Simulation summary

* Na$_7$O$_3$(OH) (space group R3m, rhombohedral): DFT (r2SCAN) K$_0$ 42 GPa